Calculated properties

PBE predicts that HgPt2S3 in P-3m1, no. 164 (remark: doubtful: it includes the strain energy of another functional's geometry) has an energy of formation of -0.35 eV per atom.
PBE predicts that WNbS3Se in P3m1, no. 156 (remark: doubtful: it includes the strain energy of another functional's geometry) has an energy of formation of -0.90 eV per atom.
r²SCAN gives YCu6Al6 in Immm (remark: doubtful: it includes the strain energy of another functional's geometry) an energy of formation of -0.39 eV per atom.
LDA gives InAgSTe in R3m, no. 160 (remark: doubtful: it includes the strain energy of another functional's geometry) an energy of formation of -0.26 eV per atom.
PBE predicts that WMoSSe3 in P3m1, no. 156 (remark: doubtful: it includes the strain energy of another functional's geometry) has an energy of formation of -0.65 eV per atom.
PBE predicts that TiAl2PbO6 in P4/mmm, no. 123 has an energy of formation of -2.19 eV per atom.
PBE predicts that ZrCdO3 in R3c, no. 161 (remark: doubtful: it includes the strain energy of another functional's geometry) has an energy of formation of -2.40 eV per atom.
PET-OMat-S (machine-learned potential) gives Li3Ge2 in P4/mbm an energy of formation of -0.27 eV per atom.
PBE gives WHfSi2 in P4/mmm, no. 123 an energy of formation of -0.18 eV per atom.
PBE+SOC predicts that ordered Mo0.25W0.75 in Ama2, no. 40 has an energy of formation of 0.09 eV per atom.
PBEsol gives Mn4NaO8 in R-3m, no. 166 an energy of formation of -1.81 eV per atom.
PET-OMAD-S (machine-learned potential) predicts that ordered Nb1.5Ta1.5Al in R32, no. 155 has an energy of formation of -0.15 eV per atom.
rev-vdW-DF2 predicts that AlFeTi2O6 in Pmm2, no. 25 has an energy of formation of -2.34 eV per atom.
PBEsol predicts that SnZrBa2O6 in P4/mmm, no. 123 has an energy of formation of -2.89 eV per atom.
LDA gives InZnNiSb in P3m1, no. 156 (remark: doubtful: it includes the strain energy of another functional's geometry) an energy of formation of -0.13 eV per atom.
PBEsol gives TiHfSr2O6 in P4/m, no. 83 an energy of formation of -3.37 eV per atom.
PBE+U predicts that Nb6FePb2O18 in R3, no. 146 has an energy of formation of -2.72 eV per atom.
SevenNet-0 (machine-learned potential) gives Ca2F3Cl in R3m, no. 160 an energy of formation of -3.52 eV per atom.
PBEsol predicts that W2ZnMgO6 in R3, no. 146 has an energy of formation of -1.90 eV per atom.
PET-OMAD-S (machine-learned potential) gives Cu6NbTi in Pmm2, no. 25 an energy of formation of -0.02 eV per atom.
r²SCAN predicts that Al2GaScO6 in R3, no. 146 has an energy of formation of -3.14 eV per atom.
PBEsol predicts that Ti2SnBaO6 in P4/mmm, no. 123 has an energy of formation of -2.79 eV per atom.
SCAN predicts that ordered Hf0.5Zr0.5O2 in Pban, no. 50 (remark: doubtful: it includes the strain energy of another functional's geometry) has an energy of formation of -3.85 eV per atom.
PBEsol gives In2BiLaO6 in R32, no. 155 an energy of formation of -1.92 eV per atom.